Calculated properties

We ran DFT-r2SCAN on SrCoSi (P4/nmm) and found that its r2SCAN resistivity of a square wire of width 8 nm at 300 K, including any spin-orbit correction is 27.2 μΩ·cm, its electron Drude lifetime τD at T = 300 K from r2SCAN, with spin–orbit correction if any is 25.6 fs, its r2SCAN Ziman electron-phonon resistivity at 77 K, SOC-corrected where applicable is 2.43 μΩ·cm, its unscreened plasma frequency ωp from the r²SCAN functional is 3.29 eV, its relative increase in electron-phonon resistivity with temperature at 300 K in r²SCAN (spin-orbit correction included, if any) is 0.381 % per K and its maximum-to-minimum directional resistivity ratio from r2SCAN with any spin-orbit coupling correction is 1.32.
We ran r2SCAN+rVV10 on the Pb3GeS4 (010) surface (No. 31) and found that its surface energy is 0.32 J/m2.